First-principles data

Task: estimate the r2SCAN meta-GGA result for LaPTe (space group Pnma).
Answer: ΔH_f -1.42 eV atom⁻¹

Q: What does HSE06 hybrid DFT give for SrRhZn (space group Pnma) (remark: doubtful: it includes the strain energy of another functional's geometry)?
A: The ΔH_f is -0.39 eV atom⁻¹.

Q: What does r2SCAN+rVV10 give for Cs2IBr3F2 (space group I4mm)?
A: The ΔH_f is -1.70 eV atom⁻¹.

Q: What does DFT (PBEsol) give for Zn6TeS5 (space group P31m)?
A: The ΔH_f is -0.72 eV atom⁻¹.

Q: What does HSE06 hybrid DFT give for Ta₄ZnCa₃N₄O₈ (space group P-42m)?
A: The ΔH_f is -2.22 eV atom⁻¹.

Q: What does OFR2 give for PdRuSc₂ (space group P4/mmm) (remark: doubtful: it includes the strain energy of another functional's geometry)?
A: The ΔH_f is -0.80 eV atom⁻¹.

Task: estimate the HSE06 hybrid DFT result for CaSr₂Se₃ (space group Cmcm).
Answer: ΔH_f -2.11 eV atom⁻¹

Task: estimate the HSE06 hybrid DFT result for IrCsS₂ (space group P6₃/mmc) (remark: doubtful: it includes the strain energy of another functional's geometry).
Answer: ΔH_f -0.81 eV atom⁻¹

Q: What does WC give for scheelite-type barium tungstate?
A: The ΔH_f is -2.79 eV atom⁻¹.
As measured, it has a formation enthalpy of -1703 kJ/mol, or -2.942 eV/atom (298 K).

Task: estimate the r2SCAN+rVV10 result for SnAgAsTe₃ (space group P2₁/m).
Answer: ΔH_f -0.07 eV atom⁻¹

Task: estimate the vdW-DF2 result for a 2D sheet of niobium disulphide (NbS₂) (space group R3m) (1 monolayer).
Answer: ΔH_f -1.14 eV atom⁻¹

Q: What does optB88-vdW give for InAu₃Sb₂ (space group Cmcm) (remark: doubtful: it includes the strain energy of another functional's geometry)?
A: The ΔH_f is 0.01 eV atom⁻¹.